Compound & Case & Theory & Remark & Result \\
\hline
electron-attachment-induced cleavage of vapor-phase CFCl3 into neutral CFCl2 and the atomic chlorine anion & - & CCSD(T)//ωB97X-D3(BJ) & not checked against measurements & thermochemical threshold at 0 K -0.33 eV \\
the reaction Si2Cl6* → SiCl2SiCl3* + Cl* on Co/Si-terminated CoSi(100) & - & RPBE//rev-vdW-DF2 & not checked against measurements; an adsorbate has partly split & ΔE_r (each adsorbed species calculated separately) -0.86 eV \\
(110)-oriented silicon in which every top surface atom carries one H atom & etch step (*Si)(*SiH)2Si(OH) + H2O(g) + H2O(g) → (*Si)(*SiH)Si(OH)2 + *SiH2 + H2O(g) (H2O breaking the Si-Si chain bond, with a second H2O as the proton's relay), 1.25 nm² surface cell & HSE06-D3(BJ)//r2SCAN+rVV10 & its k-points omit Γ, so the gap may be too wide & calculated pre-reaction bandgap of the thin slab with surface states 2.51 eV; highest occupied orbital energy of the initial slab on the absolute vacuum scale -5.63 eV; lowest unoccupied orbital energy of the initial slab on the absolute vacuum scale -3.12 eV; calculated energy gap E_g of the thin slab with its surface states at the transition state 2.41 eV; calculated E_LUMO − E_HOMO of the reacted thin slab (surface states counted, any gas product removed) 2.48 eV; highest occupied energy level of the slab relative to vacuum after the reaction step and removal of any gaseous product -5.43 eV \\
adsorbate-free Mo (110) facet & surface Mo atom (bonded to 10 Mo, and to Cl and Ta of the adsorbate; level with the adsorbate-free surface's top heavy atom; one of 2 alike) beside intact adsorbed TaCl5, θ = 0.89 nm⁻² & RPBE ΔSCF on r2SCAN+rVV10 geometries & its lab check passed, but had no case like this; at best metastable, as a reacted form is lower & binding energy of the Mo 3d5/2 photoemission line (zero at the Fermi level, calibrated using one measured line) 227.53 eV; Mo 3d5/2 binding energy shift relative to the substrate peak -0.36 eV \\
a random fcc Cu0.917Zn0.083 alloy & - & DFT-r2SCAN & - & mean Bader charge of Cu -0.02 e; mean Bader charge of Zn 0.23 e \\
gaseous tetrakis(diethylamido)titanium (Ti(NEt2)4) & Ti atom (bonded to 4 N), free gas-phase molecule & r2SCAN on r2SCAN+rVV10 geometries & - & ground-state Bader charge of Ti 2.03 e; Bader charge on Ti in the core-hole state, including the charge of the hole 1.75 e \\
zinc blende GaN with Hf on 18.8% of the cation sites and compensating vacancies on 6.25% of the cation sites & stress-free, one quasi-random Ga36Hf9N48 cell & DFT-r2SCAN & not checked against measurements & lattice constant a 4.575 angstrom \\
amorphous In-Ga-Zn oxide (In:Ga:Zn = 1:2:1) & In atom (bonded to 6 O; 2.66 Å from the defect) at an O vacancy holding two H (charge +2; as one H on metal and a hydroxyl; the missing O was bonded to 2 In, 1 Ga and 1 Zn; nearest metals Zn at 2.0 Å, Ga at 2.1 Å, In at 2.5 Å, In at 2.9 Å and Ga at 3.2 Å) & DFT-r2SCAN & such values missed their lab check, which had only other elements; a learned potential made the glass & ¹¹⁵In C_Q 164 MHz; η (EFG) 0.36 \\
gas-phase dissociation CuCp(OH)⁻ (rearranged) → Cu(OH) + Cp⁻ & - & ωB97M-V//ωB97X-D3(BJ) & not checked against measurements; the double hybrid and the other functionals disagree & energy change on dissociation at 0 K 2.55 eV \\
AlN, layered hexagonal, buckling suppressed by constraint, cation-site dopants Ca (8.33%) and Ta (4.17%) & cell and ions relaxed to zero stress, single Al42Ca4Ta2N48 SQS cell & r2SCAN+rVV10 & - & V per cation 20.70 Å³; c/a 1.258 \\
polar orthorhombic (Pca21) Hf0.5Zr0.5O2 with Ga on 6.25% of the cation sites and Ta on 6.25% of the cation sites & stress-free, one quasi-random Hf14Zr14Ga2Ta2O64 cell, uniform polarization reversal with the polar and spacer layers swapping roles & r2SCAN+rVV10 & - & mean anion displacement between the two polarization states, relative to the cations 0.523 angstrom; Z* of an anion averaged over its travel -1.96 e \\
conversion of surface-bound CH3NC(CH3)(O)NCH3 to Me-amd and atomic oxygen adsorbates on copper (111) & Me-amd: N,N'-dimethylacetamidinate & harmonic transition-state theory on rev-vdW-DF2 & this method missed its lab check on barriers & log10 of the rate constant of the forward reaction in s⁻¹ at 200 °C 11.3; log10 of the rate constant of the forward reaction in s⁻¹ at 300 °C 11.7; log10 of the rate constant of the forward reaction in s⁻¹ at 400 °C 11.9; common logarithm of the rate constant of the back reaction in s⁻¹ per site, at 300 °C and unit coverages -0.1 \\